DFT results

According to harmonic transition-state theory on rev-vdW-DF2, adsorbed AlH(CH3)2I splitting into adsorbed AlH(CH3)I and CH3 on the η2-CuAl(001) slab (Al/Cu-terminated, axes b < c < a) (remark: this method missed its lab check on barriers; the saddle is mainly another motion than the bond's breaking) has a base-10 logarithm of the forward reaction rate constant in s⁻¹ at 200 °C of 4.1, a base-10 logarithm of the forward reaction rate constant in s⁻¹ at 300 °C of 5.4, a base-10 logarithm of the forward reaction rate constant in s⁻¹ at 400 °C of 6.3 and a log₁₀(k_−1/s⁻¹), reverse step, per site with θ = 1 for each reacting adsorbate, T = 300 °C of 1.7.
At the harmonic transition-state theory on r2SCAN+rVV10//rev-vdW-DF2 level, the reaction NiH(tmeda)Cl* + H* → Ni(tmeda)Cl* + H2* on Al-terminated NiAl(100) (tmeda: tetramethylethylenediamine) (remark: the same calculation in rev-vdW-DF2 missed its lab check on barriers; the saddle has no imaginary mode on a rigid slab) shows a log10 k_fwd (s⁻¹ per site, unit coverages) at 200 °C of -6.0, a log10 k_fwd (s⁻¹ per site, unit coverages) at 300 °C of -2.6, a log10 k_fwd (s⁻¹ per site, unit coverages) at 400 °C of -0.2 and a log₁₀(k_−1/s⁻¹), reverse step, per site with θ = 1 for each reacting adsorbate, T = 300 °C of 5.4.
According to harmonic transition-state theory on r2SCAN+rVV10//rev-vdW-DF2, the elementary step CH3CH2I* → C2H5* + I* on I-covered Ru(0001) with 4.9 preadsorbed I atoms per nm² (lateral cell area: 1.02 nm²) (remark: the same calculation in rev-vdW-DF2 missed its lab check on clean surfaces' barriers; further bonds break past the saddle) has a base-10 logarithm of the forward reaction rate constant in s⁻¹ at 200 °C of 10.1, a base-10 logarithm of the forward reaction rate constant in s⁻¹ at 300 °C of 10.5, a base-10 logarithm of the forward reaction rate constant in s⁻¹ at 400 °C of 10.8 and a log₁₀(k_−1/s⁻¹), reverse step, per site with θ = 1 for each reacting adsorbate, T = 300 °C of 5.2.
According to harmonic transition-state theory on rev-vdW-DF2, Ru(CH₃)Cl₃* → RuCl₃* + CH₃* on Al/Ru-terminated RuAl(110) (remark: this method missed its lab check on barriers) has a base-10 logarithm of the forward reaction rate constant in s⁻¹ at 200 °C of 6.2, a base-10 logarithm of the forward reaction rate constant in s⁻¹ at 300 °C of 7.4, a base-10 logarithm of the forward reaction rate constant in s⁻¹ at 400 °C of 8.3 and a log₁₀(k_−1/s⁻¹), reverse step, per site with θ = 1 for each reacting adsorbate, T = 300 °C of 10.4.
According to harmonic transition-state theory on r2SCAN+rVV10//rev-vdW-DF2, the reaction CH2NH* → CH2* + NH* on Al-terminated D023-ZrAl3(110) (remark: the same calculation in rev-vdW-DF2 missed its lab check on barriers) has a base-10 logarithm of the forward reaction rate constant in s⁻¹ at 200 °C of 3.9, a base-10 logarithm of the forward reaction rate constant in s⁻¹ at 300 °C of 5.6, a base-10 logarithm of the forward reaction rate constant in s⁻¹ at 400 °C of 6.9, a log₁₀(k_−1/s⁻¹), reverse step, per site with θ = 1 for each reacting adsorbate, T = 300 °C of -7.8 and a log10 of the reaction probability per gas-surface collision at 300 °C of 0.0.
According to harmonic transition-state theory on RPBE//rev-vdW-DF2, the reaction Ir(CH2CHCHCH2)(Cp)* + O* → Ir(CH2CHCCH2)(Cp)* + OH* on Ir(211) precovered with 7.7 O per nm² (lateral cell area: 1.82 nm²) (remark: may be too fast, as any rise to the separated fragments isn't counted) has a log10 k_fwd (s⁻¹ per site, unit coverages) at 200 °C of 0.6, a log10 k_fwd (s⁻¹ per site, unit coverages) at 300 °C of 2.8 and a log10 k_fwd (s⁻¹ per site, unit coverages) at 400 °C of 4.4.
At the harmonic transition-state theory on r2SCAN+rVV10//rev-vdW-DF2 level, the bond scission step AlI3* → AlI2* + I* on the Al/Ir-terminated (110) facet of IrAl decorated with Al adatoms at 3.9 nm⁻² (lateral cell area: 1.02 nm²) (remark: the same calculation in rev-vdW-DF2 missed its lab check on clean surfaces' barriers; it may split as it lands; may be too fast, as any rise to the separated fragments isn't counted) shows a base-10 logarithm of the forward reaction rate constant in s⁻¹ at 200 °C of 11.8, a base-10 logarithm of the forward reaction rate constant in s⁻¹ at 300 °C of 11.9 and a base-10 logarithm of the forward reaction rate constant in s⁻¹ at 400 °C of 11.9.
According to harmonic transition-state theory on r2SCAN+rVV10//rev-vdW-DF2, scission of surface-bound RhCl(CO)2 into surface-bound RhCl(CO) and CO on Rh(211) predosed with Al to 5.6 atoms/nm² (lateral cell area: 1.07 nm²) (remark: the same calculation in rev-vdW-DF2 missed its lab check on clean surfaces' barriers; a ligand is bound by another atom than usual; an adsorbed state may be short-lived; it may split as it lands; the slab's lower magnetic state isn't used; may be too fast, as any rise to the separated fragments isn't counted) has a base-10 logarithm of the forward reaction rate constant in s⁻¹ at 200 °C of 12.1, a base-10 logarithm of the forward reaction rate constant in s⁻¹ at 300 °C of 12.2 and a base-10 logarithm of the forward reaction rate constant in s⁻¹ at 400 °C of 12.3.
At the harmonic transition-state theory on RPBE//rev-vdW-DF2 level, decomposition of adsorbed Al(CH3)2F to adsorbed Al(CH3)F and adsorbed CH3 on the Pt(111) surface (remark: a bond is so stretched that an adsorbate may be little more than its pieces; further bonds break past the saddle) shows a base-10 logarithm of the forward reaction rate constant in s⁻¹ at 200 °C of 12.1, a base-10 logarithm of the forward reaction rate constant in s⁻¹ at 300 °C of 12.2, a base-10 logarithm of the forward reaction rate constant in s⁻¹ at 400 °C of 12.2 and a log₁₀(k_−1/s⁻¹), reverse step, per site with θ = 1 for each reacting adsorbate, T = 300 °C of 6.6.
At the harmonic transition-state theory on r2SCAN+rVV10//rev-vdW-DF2 level, the reaction Sc(CH3NC(CH3)NCH2)Cp2* → ScCp2* + CH3NC(CH3)NCH2* on Sc/Si-terminated ScSi(010) (axes c < a < b) (remark: the same calculation in rev-vdW-DF2 missed its lab check on barriers; an adsorbate's ring lies on the surface, and has nearly left its metal; only an estimate, as no saddle converged) shows a base-10 logarithm of the forward reaction rate constant in s⁻¹ at 200 °C of 1.5, a base-10 logarithm of the forward reaction rate constant in s⁻¹ at 300 °C of 3.4 and a base-10 logarithm of the forward reaction rate constant in s⁻¹ at 400 °C of 4.8.
At the harmonic transition-state theory on rev-vdW-DF2 level, the reaction cyclo[CH(SiI)CHCHCHCH]* → cyclo[CH(Si)CHCHCHCH]* + I* on Si-terminated C49-TiSi2(021) (axes a < c < b) (remark: this method missed its lab check on barriers; the barrier may be too low, as DFT didn't follow the whole path) shows a base-10 logarithm of the forward reaction rate constant in s⁻¹ at 200 °C of 9.0, a base-10 logarithm of the forward reaction rate constant in s⁻¹ at 300 °C of 9.6, a base-10 logarithm of the forward reaction rate constant in s⁻¹ at 400 °C of 10.0 and a log₁₀(k_−1/s⁻¹), reverse step, per site with θ = 1 for each reacting adsorbate, T = 300 °C of 3.7.
According to harmonic transition-state theory on rev-vdW-DF2, the dissociation of adsorbed SiH(CH3)3 into adsorbed Si(CH3)3 and H on F-precovered Mo(110) (10.7 F atoms per nm²) (lateral cell area: 1.12 nm²) (remark: this method missed its lab check on clean surfaces' barriers; the layer rearranges into a higher form than its reference, and a lower one may exist; the layer has a lower arrangement that the search missed; may be too fast, as any rise to the separated fragments isn't counted) has a base-10 logarithm of the forward reaction rate constant in s⁻¹ at 200 °C of 10.3, a base-10 logarithm of the forward reaction rate constant in s⁻¹ at 300 °C of 10.6 and a base-10 logarithm of the forward reaction rate constant in s⁻¹ at 400 °C of 10.8.
According to harmonic transition-state theory on RPBE//rev-vdW-DF2, the reaction Al(Me-amd)Cl* → Al(Me-amd)* + Cl* on Al-terminated Ni2Al3(10-11) (Me-amd: N,N'-dimethylacetamidinate) has a base-10 logarithm of the forward reaction rate constant in s⁻¹ at 200 °C of 3.9, a base-10 logarithm of the forward reaction rate constant in s⁻¹ at 300 °C of 5.4, a base-10 logarithm of the forward reaction rate constant in s⁻¹ at 400 °C of 6.5 and a log₁₀(k_−1/s⁻¹), reverse step, per site with θ = 1 for each reacting adsorbate, T = 300 °C of 9.1.
According to harmonic transition-state theory on RPBE//rev-vdW-DF2, the reaction AlI3* → AlI2* + I* on Al-terminated θ-CuAl2(001) precovered with 2.2 dmap per nm² (1.83 nm² cell, dmap: 1-dimethylamino-2-propoxide) (remark: the surface itself rearranges; may be too fast, as any rise to the separated fragments isn't counted) has a base-10 logarithm of the forward reaction rate constant in s⁻¹ at 200 °C of 11.5, a base-10 logarithm of the forward reaction rate constant in s⁻¹ at 300 °C of 11.7 and a base-10 logarithm of the forward reaction rate constant in s⁻¹ at 400 °C of 11.9.
According to harmonic transition-state theory on r2SCAN+rVV10//rev-vdW-DF2, cleavage of SiH2I2* into SiH2I* + I* on a tetragonal WSi2(112) slab terminated by Si and pre-covered by 4.8 CH3 per nm² (lateral cell area: 1.24 nm²) (remark: the same calculation in rev-vdW-DF2 missed its lab check on clean surfaces' barriers; the barrier may be too high, as the path starts above the reactants' lowest state; the surface itself rearranges; the layer rearranges into a higher form than its reference, and a lower one may exist) has a base-10 logarithm of the forward reaction rate constant in s⁻¹ at 200 °C of -2.8, a base-10 logarithm of the forward reaction rate constant in s⁻¹ at 300 °C of -0.2, a base-10 logarithm of the forward reaction rate constant in s⁻¹ at 400 °C of 1.6 and a log10(reaction probability per collision from the gas) at 300 °C, site blocking by the layer ignored of -14.3.
According to harmonic transition-state theory on rev-vdW-DF2, the reaction Al(N(CH3)2)2(EtCp)* → Al(N(CH3)2)2* + (EtCp)* on Al/Co-terminated CoAl(110) (remark: this method missed its lab check on barriers; an adsorbate's ring lies on the surface, and has nearly left its metal) has a base-10 logarithm of the forward reaction rate constant in s⁻¹ at 200 °C of 9.2, a base-10 logarithm of the forward reaction rate constant in s⁻¹ at 300 °C of 10.0 and a base-10 logarithm of the forward reaction rate constant in s⁻¹ at 400 °C of 10.6.
According to harmonic transition-state theory on RPBE//rev-vdW-DF2, the reaction Co(acac)2* → Co(acac)* + acac* on Co/Si-terminated CoSi(100) precovered with 1.9 acac per nm² (1.56 nm² cell, acac: acetylacetonate) (remark: a lower path may have been missed; only an estimate, as no saddle converged; may be too fast, as any rise to the separated fragments isn't counted; the reactant is unbound in this method, so this means little) has a base-10 logarithm of the forward reaction rate constant in s⁻¹ at 200 °C of -20.5, a base-10 logarithm of the forward reaction rate constant in s⁻¹ at 300 °C of -14.8 and a base-10 logarithm of the forward reaction rate constant in s⁻¹ at 400 °C of -10.9.
According to harmonic transition-state theory on r2SCAN+rVV10//rev-vdW-DF2, SiH2I2(ads) → SiH2I(ads) + I(ads) on Si-terminated CoSi2(111), iPr-dad-precovered at 0.7 nm⁻² (1.49 nm² cell, iPr-dad: 1,4-diisopropyl-1,4-diazabutadiene) (remark: the same calculation in rev-vdW-DF2 missed its lab check on clean surfaces' barriers; DFT didn't follow the whole path) has a base-10 logarithm of the forward reaction rate constant in s⁻¹ at 200 °C of 5.0, a base-10 logarithm of the forward reaction rate constant in s⁻¹ at 300 °C of 6.3, a base-10 logarithm of the forward reaction rate constant in s⁻¹ at 400 °C of 7.2, a log₁₀(k_−1/s⁻¹), reverse step, per site with θ = 1 for each reacting adsorbate, T = 300 °C of -9.1 and a log10(reaction probability per collision from the gas) at 300 °C, site blocking by the layer ignored of -5.1.
According to harmonic transition-state theory on RPBE//rev-vdW-DF2, the reaction SiH3CH3* → CH3* + SiH3* on Ni-terminated δ-Ni2Si(100) (axes b < a < c) precovered with 2.9 CH2CHCH2 per nm² (lateral cell area: 1.05 nm²) (remark: the layer rearranges into a higher form than its reference, and a lower one may exist; the barrier may be too high, as the path starts above the reactants' lowest state; an earlier saddle may be higher) has a base-10 logarithm of the forward reaction rate constant in s⁻¹ at 200 °C of -4.4, a base-10 logarithm of the forward reaction rate constant in s⁻¹ at 300 °C of -1.5, a base-10 logarithm of the forward reaction rate constant in s⁻¹ at 400 °C of 0.6 and a log₁₀(k_−1/s⁻¹), reverse step, per site with θ = 1 for each reacting adsorbate, T = 300 °C of 4.4.
According to harmonic transition-state theory on r2SCAN+rVV10//rev-vdW-DF2, the reaction Mo(N(CH3)2)4* → Mo(CH3NCH2)(N(CH3)2)3* + H* on Si-terminated tetragonal MoSi2(112) precovered with 4.8 I per nm² (lateral cell area: 1.65 nm²) (remark: the same calculation in rev-vdW-DF2 missed its lab check on clean surfaces' barriers; includes a transfer of charge that depends on the cell, and is probably overstated; the layer rearranges into a higher form than its reference, and a lower one may exist; may be too fast, as any rise to the separated fragments isn't counted) has a base-10 logarithm of the forward reaction rate constant in s⁻¹ at 200 °C of -1.2, a base-10 logarithm of the forward reaction rate constant in s⁻¹ at 300 °C of 1.2 and a base-10 logarithm of the forward reaction rate constant in s⁻¹ at 400 °C of 2.9.
At the harmonic transition-state theory on r2SCAN+rVV10//rev-vdW-DF2 level, the reaction CH4* → CH3* + H* on Al-terminated γ-TiAl(110) precovered with 4.4 Al(CH3) per nm² (lateral cell area: 1.37 nm²) (remark: the same calculation in rev-vdW-DF2 missed its lab check on clean surfaces' barriers; the slab's lower magnetic state isn't used) shows a base-10 logarithm of the forward reaction rate constant in s⁻¹ at 200 °C of -7.8, a base-10 logarithm of the forward reaction rate constant in s⁻¹ at 300 °C of -4.7, a base-10 logarithm of the forward reaction rate constant in s⁻¹ at 400 °C of -2.4, a log₁₀(k_−1/s⁻¹), reverse step, per site with θ = 1 for each reacting adsorbate, T = 300 °C of 2.5 and a log10(reaction probability per collision from the gas) at 300 °C, site blocking by the layer ignored of -16.4.
According to harmonic transition-state theory on RPBE//rev-vdW-DF2, the reaction SiH3N(CH3)2* → N(CH3)2* + SiH3* on Si-terminated PtSi(011) (axes b < a < c) precovered with 3.8 PF3 per nm² (lateral cell area: 1.58 nm²) (remark: the layer rearranges into a lower form than its reference; the barrier may be far too high, as the path may not begin at the reactant's lowest pose; counts from the reactant's rearranged layer; the top may be too high, as its layer is in a higher form than the reactant's; may be too fast, as any rise to the separated fragments isn't counted; the reactant is unbound in this method, so this means little) has a base-10 logarithm of the forward reaction rate constant in s⁻¹ at 200 °C of 3.0, a base-10 logarithm of the forward reaction rate constant in s⁻¹ at 300 °C of 4.7 and a base-10 logarithm of the forward reaction rate constant in s⁻¹ at 400 °C of 5.9.
At the harmonic transition-state theory on r2SCAN+rVV10//rev-vdW-DF2 level, the elementary step SiH2F* → SiHF* + H* on the Si-terminated ZrSi2(021) surface, axes c < a < b (remark: the same calculation in rev-vdW-DF2 missed its lab check on barriers) shows a base-10 logarithm of the forward reaction rate constant in s⁻¹ at 200 °C of 7.7, a base-10 logarithm of the forward reaction rate constant in s⁻¹ at 300 °C of 8.6, a base-10 logarithm of the forward reaction rate constant in s⁻¹ at 400 °C of 9.2 and a log₁₀(k_−1/s⁻¹), reverse step, per site with θ = 1 for each reacting adsorbate, T = 300 °C of 5.0.
At the harmonic transition-state theory on RPBE//rev-vdW-DF2 level, the reaction Ni(CH2CHCH2)* + O* → Ni* + CH2CHCH2O* on Ni(111) (remark: only an estimate, as no saddle converged) shows a log10 k_fwd (s⁻¹ per site, unit coverages) at 200 °C of -8.4, a log10 k_fwd (s⁻¹ per site, unit coverages) at 300 °C of -4.8, a log10 k_fwd (s⁻¹ per site, unit coverages) at 400 °C of -2.3 and a log₁₀(k_−1/s⁻¹), reverse step, per site with θ = 1 for each reacting adsorbate, T = 300 °C of 7.5.
At the harmonic transition-state theory on r2SCAN+rVV10//rev-vdW-DF2 level, the elementary step SiH3N(CH3)2* ⟶ N(CH3)2* + SiH3* on Mo3Si(110) (Si termination) precovered with 3.7 PF3/nm² (lateral cell area: 1.35 nm²) (remark: the same calculation in rev-vdW-DF2 missed its lab check on clean surfaces' barriers; the layer rearranges into a higher form than its reference, and a lower one may exist; may be too fast, as any rise to the separated fragments isn't counted) shows a base-10 logarithm of the forward reaction rate constant in s⁻¹ at 200 °C of -2.1, a base-10 logarithm of the forward reaction rate constant in s⁻¹ at 300 °C of 0.8 and a base-10 logarithm of the forward reaction rate constant in s⁻¹ at 400 °C of 2.8.
According to harmonic transition-state theory on optB88-vdW//rev-vdW-DF2, the step TiBr4* + H* → TiBr3* + HBr* on Al-terminated Al3Ti(110) at a pre-existing H coverage of 17.1 per nm² (lateral cell area: 1.4 nm²) (remark: the same calculation in rev-vdW-DF2 missed its lab check on clean surfaces' barriers; the barrier may be too high, as the path starts above the reactants' lowest state; the layer rearranges into a higher form than its reference, and a lower one may exist; the search may have missed a lower arrangement of the layer; may be too fast, as any rise to the separated fragments isn't counted) has a log10 k_fwd (s⁻¹ per site, unit coverages) at 200 °C of -11.4, a log10 k_fwd (s⁻¹ per site, unit coverages) at 300 °C of -6.9 and a log10 k_fwd (s⁻¹ per site, unit coverages) at 400 °C of -3.8.
According to harmonic transition-state theory on r2SCAN+rVV10//rev-vdW-DF2, the reaction ScCp2Cl* → ScCp2* + Cl* on Al/Sc-terminated Al3Sc(111) precovered with 10.3 Sc per nm² (lateral cell area: 2.03 nm²) (remark: the same calculation in rev-vdW-DF2 missed its lab check on clean surfaces' barriers; the program warned about an electronic state; an adsorbed state may be short-lived; it may split as it lands; may include the slab's own magnetism; may be too fast, as any rise to the separated fragments isn't counted) has a base-10 logarithm of the forward reaction rate constant in s⁻¹ at 200 °C of 12.0, a base-10 logarithm of the forward reaction rate constant in s⁻¹ at 300 °C of 12.1 and a base-10 logarithm of the forward reaction rate constant in s⁻¹ at 400 °C of 12.2.
According to harmonic transition-state theory on optB88-vdW//rev-vdW-DF2, the step Si2H6* + Cl* → SiH3SiH2* + HCl* on Si-terminated NbSi2(10-12) at a pre-existing Cl coverage of 9.1 per nm² (lateral cell area: 1.53 nm²) (remark: the same calculation in rev-vdW-DF2 missed its lab check on clean surfaces' barriers; the surface itself rearranges; the layer rearranges into a lower form than its reference; an adsorbed state may be short-lived; it may split as it lands; the layer rearranges into a higher form than its reference, and a lower one may exist; the layer has a lower arrangement that the search missed; the barrier may be too high, as the path starts above the reactants' lowest state; the search may have missed a lower arrangement of the layer; may include a further rebuilding of the surface) has a log10 k_fwd (s⁻¹ per site, unit coverages) at 200 °C of -13.4, a log10 k_fwd (s⁻¹ per site, unit coverages) at 300 °C of -9.0 and a log10 k_fwd (s⁻¹ per site, unit coverages) at 400 °C of -5.9.
At the harmonic transition-state theory on optB88-vdW//rev-vdW-DF2 level, the TaCl5* → TaCl4* + Cl* step on Al-terminated Al3Ta(110) at a CH3CH(CH2)CH3 precoverage of 3.6 nm⁻² (lateral cell area: 1.4 nm²) (remark: the same calculation in rev-vdW-DF2 missed its lab check on clean surfaces' barriers; the layer rearranges into a higher form than its reference, and a lower one may exist; may be too fast, as any rise to the separated fragments isn't counted) shows a base-10 logarithm of the forward reaction rate constant in s⁻¹ at 200 °C of 9.4, a base-10 logarithm of the forward reaction rate constant in s⁻¹ at 300 °C of 10.0, a base-10 logarithm of the forward reaction rate constant in s⁻¹ at 400 °C of 10.4 and a log10(reaction probability per collision from the gas) at 300 °C, site blocking by the layer ignored of -4.2.
At the harmonic transition-state theory on rev-vdW-DF2 level, Ta(CH3O)3(NH2)* + CH3OH* formation from Ta(CH3OH)(CH3O)3(NH2)* on the (10-11) plane of ε-TaN with a terminating N layer (remark: this method missed its lab check on barriers) shows a base-10 logarithm of the forward reaction rate constant in s⁻¹ at 200 °C of 9.1, a base-10 logarithm of the forward reaction rate constant in s⁻¹ at 300 °C of 9.9, a base-10 logarithm of the forward reaction rate constant in s⁻¹ at 400 °C of 10.5 and a log₁₀(k_−1/s⁻¹), reverse step, per site with θ = 1 for each reacting adsorbate, T = 300 °C of 0.9.
According to harmonic transition-state theory on RPBE//rev-vdW-DF2, the surface reaction Si2Cl6(a) → 2 SiCl3(a) on Si-terminated NiSi2 (111) precovered with 15.6 Si per square nanometre (lateral cell area: 1.15 nm²) (remark: a lower path, on which other bonds change too, may exist; only an estimate, as no saddle converged; may be too fast, as any rise to the separated fragments isn't counted; further bonds break past the saddle; the reactant is unbound in this method, so this means little) has a base-10 logarithm of the forward reaction rate constant in s⁻¹ at 200 °C of -16.1, a base-10 logarithm of the forward reaction rate constant in s⁻¹ at 300 °C of -10.7 and a base-10 logarithm of the forward reaction rate constant in s⁻¹ at 400 °C of -6.9.